First-principles data

Zn substituting for Si near the a-SiO2/a-InGaZnO4 interface, 1.0 Å into the amorphous SiO2 from interface 1, at a site bonded to 4 O by HSE06 (remark: one site in one model; a metastable level; not converged with the cell's size; this method missed its lab check; includes rebonding) => vertical level above valence band of amorphous InGaZnO4 (charge 0 to -1) 1.99 eV, relaxation energy after the vertical transition (charge 0 to -1) 1.37 eV, mass-weighted displacement ΔQ between the charge states (0/-1) 6.4 amu^½ Å